α-cristobalite SiO2(101) with 4.9 single silanols per nm², band of the Si-O stretch of OH bonded to Si (mixed with the bend of OH bonded to Si; motion of the slab's own bonds; the lower in wavenumber of 2 such; 2 modes per cell) at the reacting site before the step B-O-H* + HfCl4 → B-O-HfCl3* + HCl (earlier: BCl3 binds at O-H and loses Cl as HCl, then H2O replaces the grafted group's Cl with OH, releasing HCl (twice)), 1.6 nm² cell by r2SCAN+rVV10 (remark: such values missed their lab check in r2SCAN+rVV10) => ω_harm (lowest mode of the band) 899 cm^-1, harmonic wavenumber of the highest mode in the band 907 cm^-1